First-principles data

formula  space group  theory  density of states within about 0.2 eV of the Fermi level [states/eV per atom]  mean Fermi velocity [10⁵ m/s]
B2 PdCu  Pm-3m  rSCAN  0.837  3.419